First-principles data

| Compound | Case | Method | Remark | Result |
|---|---|---|---|---|
| hydroxylated monoclinic ZrO2(-111), with 4.5 bridging OH per nm² | reaction C4H10O3P* + H2O → BuPO3H2 + OH* at a full inhibitor layer of butylphosphonic acid (bound by BuPO3H2 + OH* → PC4H10O3* + H2O; 4.5 per nm²), 1.33 nm² cell | HSE06-D3(BJ)//r2SCAN+rVV10 | r2SCAN+rVV10 missed its lab check on layers' densities and losses; other bonds change too; the reference surface relaxed to a lower form | reaction energy (from the separated reactants to the separated products) 2.12 eV; desorption energy of the gaseous product 1.66 eV |
| the reaction AlCl3F* → AlCl2F* + Cl* on Al-terminated Al3Ta(110) | - | RPBE//rev-vdW-DF2 | this method puts whole depositions too far uphill | reaction energy (each species adsorbed separately) -0.26 eV |
| the reaction CHCHCO* → C2H2* + CO* on Rh(211) | - | RPBE//rev-vdW-DF2 | not checked against measurements | reaction energy (each species adsorbed separately) -1.09 eV |
| bare cubic TaN(100), distorted | reaction MoO2Cl2 → MoO2Cl* + Cl*, 1.54 nm² cell | rev-vdW-DF2//r2SCAN+rVV10 | not checked against measurements; a structure isn't fully relaxed; its electronic state is in doubt; the ideal slab's distortion is peculiar to this cell; the product is barely a minimum | reaction energy (from the separated reactants to the adsorbed products) -4.95 eV |
| surface reaction CoI(ads) → Co(ads) + I(ads) on Si-terminated CoSi2(111) | - | optB88-vdW//rev-vdW-DF2 | this method puts whole depositions too far uphill | reaction energy (each species adsorbed separately) -0.01 eV |
| the reaction CH2CHCH2* + O* → CH2CCH2* + OH* on Ir(111) | - | optB88-vdW//rev-vdW-DF2 | not checked against measurements | reaction energy (each species adsorbed separately) 0.27 eV |
| clean ruthenium (0001) surface | reaction Si(nBu)(OH)3 → C4H11O3Si* + H* (by O-H scission; Si(nBu)(OH)3 = butyltrihydroxysilane), 1.01 nm² cell | RPBE//r2SCAN+rVV10 | not checked against measurements | reaction energy (from the separated reactants to the adsorbed products, with the surface annealed) -0.34 eV |
| the reaction Al(C2H5)2* + TiF4* → Al(C2H5)2F* + TiF3* on Al-terminated Al3Ti(110) | - | optB88-vdW//rev-vdW-DF2 | this method puts whole depositions too far uphill | reaction energy (each species adsorbed separately) 0.55 eV |